Calculated properties

formula, symmetry, case, functional, remark, result, measured
KGaBr3, C2/m, -, r²SCAN, -, ⟨ε∞⟩ 2.904; direction-averaged n(0) 1.704, -
Ni3Sn4, "C2/m, monoclinic", at a pressure of 15 GPa, LDA, -, calculated band gap Eg 0.00 eV, "Ni3Sn4 (C2/m) at ambient pressure: band gap 0 eV (metallic, no gap)"
hexagonal TaB2, -, -, PBEsol, -, electronic DOS in a window of about ±0.4 eV centered on the Fermi energy 0.332 states/eV per atom; free-carrier plasma energy averaged over all directions 9.227 eV; in-plane Drude plasma frequency 9.113 eV; ωp ∥ c 9.451 eV; direction-averaged ρλ 5.697 10⁻¹⁶ Ω m²; (ρλ)_ab 5.770 10⁻¹⁶ Ω m², -
Sn2S3, "C2/m, monoclinic", -, rVV10, -, electronic DOS in a window of about ±0.4 eV centered on the Fermi energy 0.434 states/eV per atom; maximum phonon frequency at Γ (simulation cell) 268.8 cm⁻¹, -
BaGa2Se2Te2, "Cccm, orthorhombic", -, PBEsol+D3, -, calculated band gap Eg 1.07 eV, -
RbKBaSnI6, "R3, rhombohedral", -, PBEsol, -, static dielectric constant 9.6, -
RbLi2Bi, "Fm-3m, cubic", -, PBEsol, without LO-TO splitting, highest phonon wavenumber at q = 0 (without LO–TO splitting) 218 cm⁻¹, -
GaB4AsP3Sb, "P1, triclinic", -, PBEsol, -, compression modulus 129 GPa, -
ordered Hf0.5Ti0.5O2, "P2/c, monoclinic", -, HSE06, -, calculated band gap Eg 4.45 eV, "Hf0.5Ti0.5O2 (orthorhombic, Pbcn): optical gap 3.42 eV (film, annealed, indirect allowed transition, XPS Hf:Ti 0.38:0.62, optical absorption)"
Cs2HgSiSe4, "I-4, tetragonal", at the lattice parameters of Cs2HgGeSe4, SCAN, -, calculated minimum direct energy gap 1.810 eV, -
SrMgZn2, "Amm2, orthorhombic", -, MACE-MPA-0 (machine-learned potential), -, VRH shear modulus G 13.58 GPa; E_VRH 35.16 GPa; Poisson's ratio from the Hill-averaged bulk and shear moduli 0.295; longitudinal wave velocity of the polycrystalline aggregate 3.423 km/s; S-wave velocity of the polycrystalline material 1.846 km/s; Debye temperature from elastic wave velocities 209.0 K, -
Cd5S3Te2, I-4m2, -0.75% uniaxial strain along [001], PET-OMAD-S+D3(BJ) (machine-learned potential), -, strain-induced change in total energy 0.099 meV atom⁻¹; longitudinal stress in uniaxial tension (+) or compression (−) -0.139 GPa, -